{"formula": "IrCo3Si4", "sg": "R3", "xc": "GFN1-xTB (tight binding)", "lowest q = 0 optical phonon frequency ν_opt (minus sign if imaginary) [1/cm]": 124.5}